Computed values

Crystal; System; Functional; Remark; Energy change on moving the atom from the sixth layer to the top layer [eV]; Segregation energy from the sixth atomic layer to the second atomic layer, negative if favourable [eV]; Segregation energy from the sixth atomic layer to the third atomic layer, negative if favourable [eV]; Energy of the atom in the fourth layer relative to the sixth layer [eV]
clean GaAs(110); neutral N atom on As's site, 1.35 nm² cell; r2SCAN+rVV10; this method missed its lab check; -0.29; -0.34; 0.08; -0.04
clean InP(110); neutral Cd atom on In's site, 1.47 nm² cell; RPBE//r2SCAN+rVV10; r2SCAN+rVV10 missed its lab check; -0.18; 0.01; 0.01; 0.00
H-covered Ge(110); neutral Pb atom on Ge's site, 1.36 nm² cell; RPBE//r2SCAN+rVV10; r2SCAN+rVV10 missed its lab check; 0.08; -0.10; -0.02; -0.01